Calculated properties

Ca5Au2 contact on diamond(111)
functional: r²SCAN
interfacial energy: 3.39 J/m2